DFT results

| Crystal | Space group | Method | Remark | Density of states within about 0.2 eV of the Fermi level [states/eV per atom] |
|---|---|---|---|---|
| Sr₂Ru₄Ge₂AsP | Amm2, #38 | r2SCAN | doubtful | 0.424 |